First-principles data

Q: What does DFT-PBEsol give for Hg2SSe (P-4m2) (-0.5% uniaxial strain along [001])?
A: The lattice parameter a is 4.262 Å, the c is 5.991 Å, the density ρ is 7.814 g/cm3, the mean nearest-neighbour distance is 2.584 Å, the shortest bond length from Se to its first coordination sphere is 2.649 Å and the longest center-to-vertex distance in the Se coordination polyhedron is 2.649 Å.